With LDA on r2SCAN geometries, we obtain for the coherent twin boundary with (111) as the twin plane in carborundum (F4̄3m, no. 216) (rotation-type twin, free-carrier density 2×10²⁰ e⁻/cm³) (remark: not checked against measurements) a planar fault energy of -5.6 mJ/m².